Calculated properties

- clean Mo(110) surface, surface Mo atom (bonded to 10 Mo, and to Mo of the adsorbate; level with the adsorbate-free surface's top heavy atom) beside reacted MoF6 (split into F4Mo (on Mo) and 2 × F (on Mo)), coverage 0.89 per nm²: r2SCAN+rVV10 (remark: other products may be lower) length of the shortest molybdenum–molybdenum bond 2.63 Å, maximum Mo–Mo bond length 3.22 Å, molybdenum–molybdenum bond length to the adsorbed species 2.46 Å